Calculated properties

Within DFT-r2SCAN, Ba5Nb4O15 (P-3m1) is found to have a Wulff shape elongation of 1, a flatness of the crystal's equilibrium form of 1.29, a mean surface energy of the equilibrium morphology of 0.86 J/m^2, a formation energy E_f of 5 nm NPs of -3.112 eV per atom and a particle sphericity from the Wulff construction of 0.94.